Calculated properties

r2SCAN predicts that chalcopyrite zinc germanium phosphide has a large-polaron binding energy for holes of 6 meV and an electron polaron binding energy (Fröhlich model) of 6 meV.